elementary step Al(CH3)F2* + * → Al(CH3)F* + F* on Al3Ta(110) with Al termination by r²SCAN+rVV10//rev-vdW-DF2 (remark: this method puts whole depositions too far uphill) → ΔEr (each adsorbed species calculated separately) 0.82 eV
gaseous (dimethylamino)silane (SiH3(NMe2)), Si atom (bonded to 3 H and N), isolated molecule by HSE06 ΔSCF on r²SCAN+rVV10 geometries → vacuum-referenced Si 2p3/2 core-level binding energy calibrated against one experimental peak 106.73 eV, shift in Si 2p3/2 core ionisation energy relative to silicon attached to 4 H in SiH4 gas -0.37 eV
SiO2 on the polar planes of SiC (4H polytype, model 4), Si vacancy (charge +1; spin moment 1 μB; 3.9 Å into the 4H-SiC from the interface at the C face (000-1) of 4H-SiC; nearest its centre are C at 0.4 Å, C at 1.7 Å and C at 1.7 Å) in a stack by PBEsol on HSE06 geometries (remark: atoms' shifts narrowly missed their lab check; one small model of the interface; atoms move off their sites) → defect-induced chemical shift of the silicon 2p binding energy (initial state, one atom, higher-valued of 2 environments at 3.1 Å from the defect centre) 0.94 eV, defect-induced initial-state Si 2p binding-energy shift for one atom 3.2 Å from the defect center (lower-valued of 2 site types at that distance) 0.24 eV, mean initial-state Si 2p core-electron binding energy shift (ΔCEBE) induced by the defect on 2 atoms lying 3.2 Å from its centre, the higher in value of 2 classes at that radius 0.93 eV, defect-induced initial-state C 1s CLS of a single atom at 3.4 Å from the centre of the defect 0.17 eV
Co-decorated (11-24)[1-100] symmetric tilt grain boundary in hcp Ru, substituting for Ru, 1.55 solute atoms per nm² by DFT-LDA (remark: the functionals differ on the solute's moment) → Co impurity moment 0.00 μ_B
stack of α-In2Se3-type Ga2Se3 (fourfold side down), α-In2Se3-type Ga2Se3 (fourfold side down) and α-In2Se3-type Ga2Se3 (fourfold side up) (bottom to top) in AbBcA BcCaB CbAaC stacking, sites lettered from the bottom, anions in capitals by rev-vdW-DF2 (remark: not checked against measurements; rough, as the gap is nearly or fully closed) → Ev vs. top-surface vacuum level -4.999 eV, conduction band edge Ec relative to the vacuum level on the upper side -4.952 eV
dissociative electron capture by V(CF3)Cl3 in the gas phase giving VCl3 + CF3⁻ by PBE0-D3(BJ)//ωB97X-D3(BJ) (remark: not checked against measurements) → thermodynamic threshold (T = 0 K) -0.03 eV
dimolybdenum nitride [I41/amd, tetragonal], gold diffusion by exchange with a vacancy, on Mo's site, paired with a vacancy of Mo by PBEsol on r²SCAN geometries (remark: the same calculation in r2SCAN missed its lab check; the host's order may not be its lowest; the perfect host can distort, which makes this less sure; may not be converged with the cell's size) → extrinsic diffusion activation energy (fixed vacancy concentration) 2.42 eV
IrH(CO)3/IrAl(110) with mixed Al/Ir termination by r²SCAN+rVV10//rev-vdW-DF2 (remark: the same calculation in rev-vdW-DF2 missed its lab check; some starts fell apart, so it may be short-lived) → E_f (vs. Ir(s), CH4(g), H2O(g), H2(g)) 4.17 eV
gaseous CoO(OH)2⁺, triplet, rearranged, cation of: dihydroxooxocobalt by ωB97X-D3(BJ) → shortest Co–O distance 1.714 Å
amorphous In-Ga-Zn-O (In:Ga:Zn = 2:1:1), O atom (neighbours Ga at 1.83 Å (which has 4 O), Zn at 1.92 Å (4 O), In at 2.17 Å (5 O), In at 2.63 Å (6 O); 2.9 Å from the defect) at an O vacancy (charge +2; the missing O was bonded to 2 In and 1 Ga; nearest metals In at 2.3 Å, Ga at 2.4 Å, In at 2.4 Å, In at 2.7 Å and Ga at 3.5 Å), 1 eV broadening, energy scale calibrated to ZnO's measured peak by r²SCAN with half a core hole (remark: such values missed their lab check; a learned potential made the glass; includes a lasting rearrangement of the glass) → photon energy at which the O K-edge absorption cross section first reaches 0.25 Mb 531.90 eV, centre of gravity of the oxygen K-edge X-ray absorption spectrum over 528–548 eV 538.82 eV, photon energy of the 1st of 2 absorption maxima at the oxygen K edge 536.0 eV, O K-edge XAS peak position (peak 2 of 2) 537.9 eV
(0001) surface of β-Si3N4 bearing 6.0 NH2 and 6.0 NH per square nanometer, band of the symmetric N-H stretch of NH2 bonded to Si (one mode per cell) at the reacting site before the step N-MoF5* + N2H4 → N-MoF4(NHNH2)* + HF (earlier: MoF6 binds at N-H and loses F as HF; one surface proton had also moved), 1.5 nm² cell by GGA-PBEsol (remark: such values missed their lab check in r2SCAN+rVV10) → harmonic vibrational frequency 3407 cm⁻¹
gas-phase dissociation SeMe(SiH3) → SeMe + SiH3 by ωB97M-V//ωB97X-D3(BJ) (remark: not checked against measurements) → bond dissociation energy D_0 3.11 eV
dissociative attachment process e + MoCl5(OH) → Cl⁻ + MoCl4(OH) in the gas phase by B2GP-PLYP-D3(BJ)//ωB97X-D3(BJ) (remark: not checked against measurements) → thermodynamic threshold (T = 0 K) -1.93 eV
non-crystalline Al2O3 with 7.2 surface OH groups per square nanometer, reaction O-H* + Ru(tmm)(CO)3 → O-Ru(CO)3(tmm·H)* (Ru(tmm)(CO)3 = tricarbonyl(trimethylenemethane)ruthenium) at a full inhibitor layer of (dimethylamino)trimethylsilane (bound by SiMe3(NMe2) + H* → SiC3H9* + C2H7N; 2.7 per nm²), less one molecule per cell,, 1.11 nm² cell by r²SCAN+rVV10 (remark: not checked against measurements; one patch of a glass that a learned potential made; the slab has a lower form) → transition-state energy relative to the separated reactants 0.53 eV, Ea from the adsorbed state 1.27 eV, shift of the transition-state energy by the inhibitor, inhibited less uninhibited surface, each at its best site 0.06 eV, ΔE_rxn (separated reactants → adsorbed products) -0.51 eV
the gas-phase reaction Ga(SiMe3)Cl2 → GaCl2 + SiMe3 by PBE0-D3(BJ) (remark: not checked against measurements) → bond dissociation enthalpy at 298 K 294.4 kJ/mol, reaction entropy at 298 K and 1 bar 158 J/(mol K)
MoSi2(10-11) surface reaction MoI2* → MoI* + I* (hexagonal crystal structure, Si-terminated slab) by rev-vdW-DF2 (remark: this method missed its lab check; the surface itself rearranges) → forward barrier Ea,fwd, referenced to the adsorbed reactant 0.24 eV